First-principles data

compound, symmetry, system, method, remark, result
gas-phase reaction [Ag(iPr-fmd)]2 → 2 Ag(iPr-fmd), -, "iPr-fmd: N,N'-diisopropylformamidinato", PBE0-D3(BJ), not checked against measurements, enthalpy of dissociation at 298 K 355.1 kJ mol⁻¹; entropy change of the reaction at 298 K and 1 bar 226 J/(mol K)
"dissociative electron ionisation of an isolated MoH(CO) molecule into Mo(CO)⁺, atomic hydrogen and 2 outgoing electrons", -, -, B2GP-PLYP-D3(BJ)//ωB97X-D3(BJ), not checked against measurements, minimum energy thermochemically required for the reaction at 0 K 9.03 eV
Li2AgSn, F-43m, -, r2SCAN + spin-orbit coupling, not checked against measurements, dimensionless electron–phonon coupling λ_el-ph 0.362; transport electron-phonon coupling constant λ_tr 0.353; logarithmic average phonon frequency ω_log 13.2 meV
L12 LuPd3, -, r2SCAN-optimized geometry, LAK, -, "ballistic-limit conductance per cross-sectional area, current crossing the (001) plane 0.449 ×10¹⁵ S/m²; ballistic-limit conductance per cross-sectional area, current crossing the (110) plane 0.479 ×10¹⁵ S/m²; ballistic-limit conductance per cross-sectional area, current crossing the (111) plane 0.509 ×10¹⁵ S/m²"
SiH4 adsorbed at the hydroxylated (111) facet of bixbyite-structured Y2O3 bearing 3.1 bridging OH groups per nm², -, molecularly adsorbed at 0.52 per nm², ωB97M-V//r2SCAN+rVV10, not checked against measurements, E_ad (negative values indicate attraction to the surface) -0.88 eV
reaction CH3C(C)OH* + O* → CH3C(C)O* + OH* on the Ru(0001) surface, -, -, optB88-vdW//rev-vdW-DF2, not checked against measurements, "energy change of the surface reaction, each species adsorbed on its own 0.53 eV"
gaseous La(OMe), -, name: methoxolanthanum, r2SCAN-D4//ωB97X-D3(BJ), "not checked against measurements; not a one-electron transition, so may not be a spectrum's first strong band", ionization energy without geometry relaxation 5.27 eV
rutile germanium(IV) oxide, -, "Mo_Ge, ground-state configuration in each charge state", DD-r2SCAN, not checked against measurements, double donor level (+1/+2) above E_v 1.09 eV; pressure coefficient of the energy separation from the VBM up to the (+2/+1) level -8 meV/GPa; ∂(E_CBM − ε(+2/+1))/∂P 60 meV/GPa